Simulation summary

At the DFT (r2SCAN) level, (111)-oriented fluorite-phase CoSi2, terminated by Si, with hydrogen deposited at random positions (8.2 at./nm²) and annealed (ensemble average of 2 samples, bulk truncated with the top layer 0.77 Å above the next (Co) layer, lateral cell area 147 Å²) shows a mean Co-H bond length between added atoms and the substrate of 1.59 Å and a mean Si-H bond length between added atoms and the substrate of 1.66 Å.